First-principles data

Formula  Symmetry  System  Functional  Result
zinc-blende InSb  #216  Mo_In defect, 1 in 16  MACE-MPA-0 (machine-learned potential)  substitution energy E_sub 2.58 eV
Nb₂Ta₂TiC₄  #8  -  PET-OMat-S (machine-learned potential)  average volume per atom 12.3 Å^3/atom
VLi₂KO₄  #121  -  r²SCAN  electron effective mass m* 4.75 m_e
(100)-oriented Co₂HfB₂ surface  #139  5.1 Å film  PBEsol  surface energy per unit area 3.57 J/m2